| compound | system | theory | remark | shortest bond length between an O atom of the adsorbate and an Si atom of the surface [Å] | largest-magnitude change in O-H bond length on adsorption (signed) [Å] |
|---|---|---|---|---|---|
| OH adsorbed on α-cristobalite SiO2(101) with 4.9 NH2 per nm² | coverage 0.61 per nm², intact | r²SCAN+rVV10 | the surface is metastable, as it has a lower form; at best metastable, as a reacted form is lower in r2SCAN+rVV10 | 1.69 | -0.013 |